| Formula | Space group | System | Theory | Result | experimental value |
|---|---|---|---|---|---|
| Li5PS | P4/mmm, #123 | - | RPA@r2SCAN | E_f -1.1 eV/atom | - |
| YInSc2Al2N6 | Cm, #8 | +1.5% [001]/[010] shear strain | r2SCAN | energy difference ΔE with respect to the unstrained lattice 1.328 meV per atom; stress in shear 2.546 GPa | - |
| Mg4ZnCdO6 | C2/m, #12 | - | r2SCAN+D3(BJ) | mh* (harmonic average over directions) 1.438 mₑ; highest Gamma-point phonon wavenumber of the calculated cell 587.2 cm^-1; E_mix (ref. Mg2CdO3 and Mg2ZnO3, both Immm) 8.430 meV per atom | - |
| CsRb3K2As2 | P3m1, #156 | - | BEEF-vdW | volume 45 A^3/atom | - |
| CuNiSn | P42/mmc, #131 | - | HSE06 | DOS near EF (about ±0.2 eV) 0.281 states/eV per atom | - |
| elemental nitrogen | P63/mmc, #194 | - | HSE06+BSE | binding energy of the lowest Q = 0 exciton 6.224 eV; lowest bright exciton energy 7.433 eV; refractive index at λ = 589 nm from the Bethe–Salpeter equation 1.392 | N2 (solid): refractive index = 1.22 (4 K) |
| dimagnesium silicate | I-42d, #122 | pressurized to 1.5 GPa | HSE06+BSE | binding energy of the lowest Q = 0 exciton 0.794 eV; refractive index at λ = 589 nm from the Bethe–Salpeter equation 1.717 | Mg2SiO4 (olivine) at ambient pressure: refractive index = 1.651 (at 589 nm, mean index) |
| Lu2S | P63mc | - | SevenNet-l3i5 (machine-learned potential) | E_f -1.2 eV/atom | - |